Within ωB97M-V//ωB97X-D3(BJ), gaseous GaBrI (name: bromoiodogallium) is found to have a Ga 4s character of the vertically ionized orbital of 33 %, an I 5p character of the vertically ionized orbital of 27 %, a Br 4p character of the vertically ionized orbital of 19 %, a Ga 4p character of the vertically ionized orbital of 16 %, a proportion of the orbital losing an electron on vertical ionization that is not described by the free atoms' occupied shells of 5 % and a r.m.s. radius of the orbital that loses an electron on vertical ionisation of 2.2 angstrom. gaseous GaMe(OH2) (name: aqua(methyl)gallium) was studied in ωB97M-V//ωB97X-D3(BJ), where its Ga 4s character of the vertically ionized orbital equals 31 %, its C 2p character of the vertically ionized orbital equals 31 %, its Ga 4p character of the vertically ionized orbital equals 25 %, its C 2s character of the vertically ionized orbital equals 4 %, its proportion of the orbital losing an electron on vertical ionization that is not described by the free atoms' occupied shells equals 5 % and its r.m.s. radius of the orbital that loses an electron on vertical ionisation equals 1.9 angstrom.